Computed values

H_i in a-In-Ga-Zn-O (In:Ga:Zn = 1:4:1), 174-atom sample no. 1, Fermi level at the conduction band minimum, against ½H2 by HISS (remark: a learned potential made the glass; not checked against measurements) -> formation energy at the most stable site in charge state +1 -0.41 eV, E_form at the most stable site (q = -1, hydride only for q = -1) -0.58 eV
an O vacancy in amorphous InGaZnO4 of low density (5.24 g/cm³), 168-atom sample no. 7, Fermi level at the conduction band minimum, against ½O2 by DD-PBE0 (remark: a learned potential made the glass; not checked against measurements) -> formation energy at the most stable site in charge state +2 3.49 eV, formation energy at the most stable site in charge state 0 2.26 eV
H_i in a-In-Ga-Zn-O (In:Ga:Zn = 4:1:1), mean over samples, Fermi level at the conduction band minimum, against ½H2 by HISS (remark: a learned potential made the glass; not checked against measurements) -> formation energy at the most stable site in charge state +1 -1.21 eV, E_form at the most stable site (q = -1, hydride only for q = -1) 0.29 eV
an O vacancy in amorphous Ga-Zn oxide (Ga:Zn = 1:2), 156-atom sample no. 2, Fermi level at the conduction band minimum, against ½O2 by HSE06 (remark: a learned potential made the glass; not checked against measurements; corrected for the glass's own relaxation) -> formation energy at the most stable site in charge state 0 2.98 eV
H_i in a-Ga₂O₃, 180-atom sample no. 1, Fermi level at the conduction band minimum, against ½H2 by DD-PBE0 (remark: a learned potential made the glass; not checked against measurements) -> formation energy at the most stable site in charge state +1 0.28 eV, E_form at the most stable site (q = -1, hydride only for q = -1) -0.27 eV, minimum E_form over sites (q = -1, hydroxyl next to 2 trapped electrons) -0.48 eV
an O vacancy in amorphous In-Zn oxide (In:Zn = 5:1), 174-atom sample no. 7, Fermi level at the conduction band minimum, against ½O2 by HISS (remark: a learned potential made the glass; not checked against measurements) -> formation energy at the most stable site in charge state 0 2.89 eV
H interstitial in amorphous In-Ga-O (In:Ga = 2:1), 180-atom sample no. 2, Fermi level at the conduction band minimum, against ½H2 by r2SCAN (remark: a learned potential made the glass; not checked against measurements; the trap may ionise in a larger cell; includes a lasting rearrangement of the glass) -> minimum E_form over sites (q = -1, hydroxyl next to 2 trapped electrons) 0.92 eV
V_O in amorphous In-Ga-O (In:Ga = 3:1 at. ratio), 180-atom sample no. 8, Fermi level at the conduction band minimum, against ½O2 by r2SCAN (remark: a learned potential made the glass; not checked against measurements) -> formation energy at the most stable site in charge state 0 2.47 eV